r²SCAN+D4 gives a neutral Lu antisite on the Sr site in Sr2LuBiO6 in C2/m (30 atoms/cell) a net spin magnetisation per cell of 1 μ_B and a largest single-site spin moment (m_max) of 0.151 μ_B.
DFT (PBEsol) gives a Ti dopant on a Cr site in CrPd9Ag2 in P4/mmm (1/4 substitution) (remark: not the ground state; doubtful) a net spin magnetisation per cell of 8.514 μ_B.
DFT (LDA) predicts that Ga substituting for W in WO3 in Pm-3m (1 in 8) (remark: doubtful) has a net spin magnetisation per cell of 0.015 μ_B and a largest single-site spin moment (m_max) of 0.001 μ_B.
DFT (PBEsol) gives Bi substituting for Si in Co3Al3Si in R-3m (1 in 4) (remark: doubtful) a net spin magnetisation per cell of 2.51 μ_B.
DFT (PBEsol) gives a Se dopant on an As site in Ga6N2P3As in P3m1 (1/4 substitution) (remark: doubtful) a net spin magnetisation per cell of 0.382 μ_B and a largest single-site spin moment (m_max) of 0.024 μ_B.
DFT (PBEsol) gives a Cd dopant on an In site in InGaAl2O6 in R-3 (1/4 substitution) a net spin magnetisation per cell of 1 μ_B and a largest single-site spin moment (m_max) of 0.108 μ_B.
r²SCAN+rVV10 gives a neutral B interstitial in PbB2ZrO6 in R-3 (30 atoms/cell) a net spin magnetisation per cell of 1 μ_B and a largest single-site spin moment (m_max) of 0.111 μ_B.
N12 gives S substituting for Cl (site 2 of 2) in Ti2HgCl4 in P-1 (1 in 16) (remark: doubtful: a missing or small moment may come from starting with too little spin, or none) a net spin magnetisation per cell of 0.017 μ_B and a largest single-site spin moment (m_max) of 0.013 μ_B.
r²SCAN+rVV10 predicts that a Sn dopant on a Mo site in β-ZnMoO4 (1/4 substitution) has a net spin magnetisation per cell of 2 μ_B and a largest single-site spin moment (m_max) of 0.715 μ_B.
DFT (PBEsol) predicts that a Ge dopant on a P site (site 3 of 3) in In4P2AsSb in Pmm2 (1/8 substitution) (remark: doubtful) has a net spin magnetisation per cell of 0.358 μ_B and a largest single-site spin moment (m_max) of 0.056 μ_B.
DFT (PBEsol) predicts that a neutral Ga antisite on the Mg site (next to 1 Ga, 10 Mg and 1 Mn) in Mg14MnGa in P-6m2 (48 atoms/cell) (remark: doubtful) has a net spin magnetisation per cell of 10.57 μ_B.
DFT (r2SCAN) predicts that a C dopant on an O site (next to 4 La) in La2Zr2O7 pyrochlore (1/28 substitution) has a net spin magnetisation per cell of 2 μ_B and a largest single-site spin moment (m_max) of 1.273 μ_B.